First-principles data

w-GaN:In with In at 25% of cation sites, stress-free, one quasi-random Ga36In12N48 cell, single domain by LDA (remark: not checked against measurements) -> piezoelectric tensor element e33 0.95 C/m², piezoelectric tensor element e31 -0.52 C/m², piezoelectric tensor element e15 -0.36 C/m², effective piezoelectric stress coefficient e31,f of a clamped film -0.80 C/m²
wurtzite-structure AlN with 6.25% cation-site occupancy by silicon and 2.08% charge-compensating metal-site vacancies, (0001) film at +3% biaxial strain, one quasi-random Al44Si3N48 cell, single domain by LDA (remark: not checked against measurements) -> piezoelectric tensor element e33 2.35 C/m², piezoelectric tensor element e31 -0.51 C/m², piezoelectric tensor element e15 -0.17 C/m², effective piezoelectric stress coefficient e31,f of a clamped film -1.45 C/m²